| formula | symmetry | theory | bulk modulus [GPa] |
|---|---|---|---|
| PuP2S6 | P4_2/m | r²SCAN+rVV10 | 24 |
| Ti4WGe3 | I4/mcm | r²SCAN | 165 |